When the (100) facet of CsCl-type PtZr (terminated by a half layer of Pt over Zr) is calculated with r²SCAN, the surface energy is 1.33 J/m2.